DFT results

According to RPBE, the Σ5 (310)[001] symmetric tilt grain boundary in fcc Cu (pulled along its normal at 0 K with the lateral lattice held, 40-site bicrystal 3.6 Å across at its narrowest with boundaries 12 Å apart, 520 eV cutoff) (remark: not checked against measurements; usually a few % past an instability) has a maximum normal stress in a first-principles tensile test of 12.8 GPa.